Formula; Symmetry; System; Method; Atomic volume [Å³/atom]
VTaTi₂N₂; P4mm, tetragonal; -1.5% (100) biaxial strain; r²SCAN+rVV10; 11.7